Ag$_7$Cu (C2/m); PET-OMAD-S (machine-learned potential); θ$_D$^el: 249.2 K
InTaNi$_2$ (P4/mmm); PBEsol; θ$_D$^el: 284.5 K
SrLa$_2$SnO$_6$ (R$\bar{3}$); r²SCAN; θ$_D$^el: 378.8 K
SrBa$_2$YTe$_4$ (P2/m), on the lattice of SrCa2YTe4; r²SCAN; θ$_D$^el: 229.4 K
PtCo$_3$ (Imm2); PBEsol; θ$_D$^el: 446.0 K
In$_3$Al$_3$As$_4$P$_2$ (Cm); PET-OMAD-S (machine-learned potential); θ$_D$^el: 299.4 K
In5AlAs6 (Pm); PET-MAD-S 1.6 (machine-learned potential); θ$_D$^el: 246.9 K
CdSnTe$_2$ (P4/mmm); GAM; θ$_D$^el: 174.4 K
FeCo$_2$Ga (Fm$\bar{3}$m); HSE06; θ$_D$^el: 400.4 K
Cs$_5$AuO$_2$Te (P4/mmm); PBEsol; θ$_D$^el: 128.1 K
Hf$_6$GeAs$_2$ (P$\bar{6}$2m), P-62m order with 42% unlike pairs; PET-MAD-S 1.6 (machine-learned potential); θ$_D$^el: 281.1 K
CsLiZnTe$_2$ (I$\bar{4}$m2); LDA; θ$_D$^el: 201.3 K
TiTaGe$_2$Si$_2$ (F222); HSE06; θ$_D$^el: 522.7 K
GaAl$_6$P$_2$As$_5$ (Imm2); PET-OMAD-S (machine-learned potential); θ$_D$^el: 384.3 K
TiAl7 (Fm-3m); HSE06 (remark: doubtful); θ$_D$^el: 428.8 K
Pd$_6$AgAl$_2$ (Fmmm), on the lattice of Pd6CuAl2; r²SCAN; θ$_D$^el: 329.4 K
Pb$_3$CdSSe$_3$ (Cm); HSE06; θ$_D$^el: 189.3 K
V2Al (I4/mmm), on the lattice of Nb2Al; HSE06; θ$_D$^el: 448.6 K
InAl$_2$PSb$_2$ (Cm); PET-OMat-S (machine-learned potential); θ$_D$^el: 275.1 K
W$_2$B$_3$ (Cmcm); r²SCAN; θ$_D$^el: 539.4 K
AgCa$_2$AlTe$_4$ (I$\bar{4}$2m); r²SCAN; θ$_D$^el: 102.1 K
RbMg$_3$CdP$_3$ (Pmm2); PBEsol; θ$_D$^el: 261.0 K
CsRhS$_2$ (R$\bar{3}$m); PBEsol; θ$_D$^el: 312.3 K
L12-ordered CrPt$_3$; vdW-DF-cx; θ$_D$^el: 336.3 K